DFT results

1. ordered CuTe0.5Se0.5 [P-6m2, no. 187], -3% biaxial strain in the (0001) plane, other dimensions held: DFT (PBE) lowest zone-center optical phonon frequency (negative if imaginary) 101.4 cm-1
2. CoF4Mg [Cmmm, no. 65]: SevenNet-0 (machine-learned potential) lowest zone-center optical phonon frequency (negative if imaginary) 70.85 cm-1
3. As2In4PSb [I-42m, no. 121]: DFT (PBE) lowest zone-center optical phonon frequency (negative if imaginary) 48.38 cm-1
4. WMoS4 [P-6m2], +2% uniaxial strain along [11-20]: PET-OMAD-S+D3(BJ) (machine-learned potential) lowest zone-center optical phonon frequency (negative if imaginary) 34.96 cm-1
5. MoS2, sheet: RPBE lowest zone-center optical phonon frequency (negative if imaginary) 271.8 cm-1
6. ordered Ge0.125Si0.875 [P-43m, no. 215], +2% uniaxial strain along [111]: DFT (PBE) lowest zone-center optical phonon frequency (negative if imaginary) 120.5 cm-1
7. AlN3ScY [I4mm, no. 107]: SevenNet-0+D3(BJ) (machine-learned potential) lowest zone-center optical phonon frequency (negative if imaginary) -225.3 cm-1
8. SnGeSi6 [R3m], +3.6% biaxial strain in the (0001) plane: SevenNet-0 (machine-learned potential) lowest zone-center optical phonon frequency (negative if imaginary) 102.0 cm-1
9. Cs2LiTe3 [Cmcm, no. 63]: PET-OMat-S (machine-learned potential) lowest zone-center optical phonon frequency (negative if imaginary) -167.2 cm-1
10. Ga2CS [P3m1]: DFT (PBEsol) lowest zone-center optical phonon frequency (negative if imaginary) 99.06 cm-1, relative permittivity εr (electronic contribution, averaged over directions) 8.212, polarization-averaged long-wavelength refractive index 2.866
11. Cu2S6TeV3 [P-62m, no. 189]: PET-MAD-S 1.6 (machine-learned potential) lowest zone-center optical phonon frequency (negative if imaginary) -70.31 cm-1
12. Hf2O6PbSr [Fm-3m, no. 225]: SevenNet-l3i5 (machine-learned potential) lowest zone-center optical phonon frequency (negative if imaginary) -151.2 cm-1
13. 4H-ZnS [P63mc], -0.75% biaxial strain in the (0001) plane: DFT (PBEsol) lowest zone-center optical phonon frequency (negative if imaginary) 47.30 cm-1, relative permittivity εr (electronic contribution, averaged over directions) 6.033, polarization-averaged long-wavelength refractive index 2.456, signed birefringence (nε − nω) 0.025; vs experiment: unstrained ZnS (cubic, F-43m): electronic permittivity 5.1 (298 K); unstrained ZnS (phase not stated): refractive index 2.356 (Ag-activated); unstrained ZnS (wurtzite, P63mc): size of the birefringence 0.004 (single crystal, at 1400 nm)
14. CNTi2 [P4/mmm, no. 123]: r2SCAN meta-GGA lowest zone-center optical phonon frequency (negative if imaginary) 292.6 cm-1
15. AlC4SiTa6 [P-6m2, no. 187]: MACE-MPA-0 (machine-learned potential) lowest zone-center optical phonon frequency (negative if imaginary) 52.53 cm-1
16. CoIrRuW [Pmmm, no. 47], -1.5% uniaxial strain along [100]: DFT (PBEsol) lowest zone-center optical phonon frequency (negative if imaginary) 99.07 cm-1
17. Zr3Sn [Fm-3m], +4.5% uniaxial strain along [111], other dimensions held: SevenNet-0 (machine-learned potential) lowest zone-center optical phonon frequency (negative if imaginary) 81.57 cm-1
18. AsAuCl6K2 [Fm-3m, no. 225]: PET-MAD-S 1.6 (machine-learned potential) lowest zone-center optical phonon frequency (negative if imaginary) -37.76 cm-1
19. AuK2NbO4 [P-6m2, no. 187]: MACE-MPA-0 (machine-learned potential) lowest zone-center optical phonon frequency (negative if imaginary) -159.3 cm-1
20. GaIn3SSe3 [P3m1, no. 156]: PET-OMAD-S+D3(BJ) (machine-learned potential) lowest zone-center optical phonon frequency (negative if imaginary) 22.35 cm-1
21. Hf2Se8TiZr [I-42m, no. 121]: DFT (PBEsol) lowest zone-center optical phonon frequency (negative if imaginary) -38.02 cm-1
22. Al2LaO6Sc [I-42m, no. 121]: SevenNet-0+D3(BJ) (machine-learned potential) lowest zone-center optical phonon frequency (negative if imaginary) -185.3 cm-1
23. ordered Sn0.25Si0.75C [P-43m, no. 215]: DFT (PBEsol) lowest zone-center optical phonon frequency (negative if imaginary) 219.5 cm-1
24. CuGeSeTe [P4/mmm, no. 123]: PET-OMat-S (machine-learned potential) lowest zone-center optical phonon frequency (negative if imaginary) -73.53 cm-1